Mg16RhSn15O48 (R3) / r²SCANh / formation energy per atom -2.27 eV per atom
RhCoCa3O6 (C2/c) / r²SCAN+U / formation energy per atom -2.33 eV per atom